Calculations on bis(cyclopentadienyl)dimethylhafnium adsorbed on a full inhibitor layer of trimethoxy(propyl)silane (bound by Si(nPr)(OMe)3 + H* → SiC5H13O2* + CH4O; 2.8 per nm²), less one molecule per cell, on a-SiO2 with an OH site density of 4.1 sites/nm² (cell footprint 1.45 nm², gas pressure set to 10 Pa) with transition-state theory on HSE06-D3(BJ)//r²SCAN+rVV10 (remark: not checked against measurements; one patch of a glass that a learned potential made; the slab has a lower form; with estimated vibrations) yield a log10 of the equilibrium fractional coverage by the intact molecule at 250 °C, ignoring reactions of -6.7.
With transition-state theory on r²SCAN+rVV10, we obtain for tetrakis(dimethylamido)hafnium adsorbed on a full inhibitor layer of p-toluidine (bound by toluidine → C7H8N* + ½ H2; 2.0 per nm²), less one molecule per cell, on clean W(110) (cell footprint 1.48 nm², gas pressure set to 10 Pa) (remark: not checked against measurements; with estimated vibrations) a log10 of the equilibrium fractional coverage by the intact molecule at 250 °C, ignoring reactions of -7.7.
Calculations on MoCl5 adsorbed on a full inhibitor layer of butyl(dimethylamino)dimethylsilane (bound by SiMe2(nBu)(NMe2) + H* → SiC6H15* + C2H7N; 2.7 per nm²), less one molecule per cell, on a-Al2O3 with an OH site density of 7.2 sites/nm² (cell footprint 1.11 nm², gas pressure set to 10 Pa) with transition-state theory on rev-vdW-DF2//r²SCAN+rVV10 (remark: not checked against measurements; one patch of a glass that a learned potential made; the reference layer relaxed to a lower form; the slab has a lower form; with estimated vibrations) yield a log10 of the equilibrium fractional coverage by the intact molecule at 400 °C, ignoring reactions of -7.2.
Calculations on tetrakis(dimethylamido)molybdenum adsorbed on a full inhibitor layer of butanethiol (bound by BuSH → C4H9S* + ½ H2; 5.6 per nm²), less one molecule per cell, on clean TiN(100) (cell footprint 1.78 nm², gas pressure set to 10 Pa) with transition-state theory on optB88-vdW//r²SCAN+rVV10 (remark: not checked against measurements; its electronic state is in doubt; the reference layer relaxed to a lower form; with estimated vibrations) yield a log10 of the equilibrium fractional coverage by the intact molecule at 250 °C, ignoring reactions of -6.4.
With transition-state theory on HSE06-D3(BJ)//r²SCAN+rVV10, we obtain for tricarbonyl(trimethylenemethane)ruthenium adsorbed on a full inhibitor layer of benzenethiol (bound by PhSH + NH2* → C6H5S* + NH3; 3.4 per nm²), less one molecule per cell, on amorphous Si3N4 with 4.3 NH2 and 4.3 NH per 100 Å² of surface (cell footprint 1.16 nm², gas pressure set to 10 Pa) (remark: not checked against measurements; one patch of a glass that a learned potential made; the slab has a lower form; with estimated vibrations) a log10 of the equilibrium fractional coverage by the intact molecule at 250 °C, ignoring reactions of -8.9.
Calculations on methoxo(methyl)bis(methylcyclopentadienyl)hafnium adsorbed on a full inhibitor layer of pyridine (bound by pyridine → C5H4N* + ½ H2; 4.7 per nm²) on clean Cu(111) (cell footprint 1.48 nm², gas pressure set to 10 Pa) with transition-state theory on r²SCAN+rVV10 (remark: not checked against measurements; with estimated vibrations) yield a log10 of the equilibrium fractional coverage by the intact molecule at 250 °C, ignoring reactions of -8.9.
With transition-state theory on optB88-vdW//r²SCAN+rVV10, we obtain for MoCl5 adsorbed on a full inhibitor layer of 3-hexyne (bound by hexyne → C6H9* + ½ H2; 3.2 per nm²), less one molecule per cell, on clean Ru(0001) (cell footprint 1.57 nm², gas pressure set to 10 Pa) (remark: not checked against measurements; with estimated vibrations) a log10 of the equilibrium fractional coverage by the intact molecule at 400 °C, ignoring reactions of 0.0.
Calculations on bis(ethylcyclopentadienyl)ruthenium adsorbed on a full inhibitor layer of (dimethylamino)trimethylsilane (bound by SiMe3(NMe2) + H* → SiC3H9* + C2H7N; 2.5 per nm²) on a-HfO2 with an OH site density of 6.7 sites/nm² (cell footprint 1.19 nm², gas pressure set to 10 Pa) with transition-state theory on rev-vdW-DF2//r²SCAN+rVV10 (remark: not checked against measurements; one patch of a glass that a learned potential made; with estimated vibrations) yield a log10 of the equilibrium fractional coverage by the intact molecule at 250 °C, ignoring reactions of -7.7.
Calculations on pyridine adsorbed on bare C54-TiSi2(001) (1.57 nm² cell, gas at 10 Pa) with transition-state theory on rev-vdW-DF2//r²SCAN+rVV10 (remark: not checked against measurements; the slab has a lower form) yield a log10 of the equilibrium fractional coverage by the intact molecule at 250 °C, ignoring reactions of -0.2.
Calculations on tricarbonyl(trimethylenemethane)ruthenium adsorbed on a full inhibitor layer of acetic acid (bound by AcOH + OH* → C2H3O2* + H2O; 4.5 per nm²) on hydroxylated monoclinic ZrO2(-111), with 4.5 bridging OH per nm² (1.33 nm² cell, gas at 10 Pa) with transition-state theory on r²SCAN+rVV10 (remark: not checked against measurements; with estimated vibrations) yield a log10 of the equilibrium fractional coverage by the intact molecule at 250 °C, ignoring reactions of -6.8.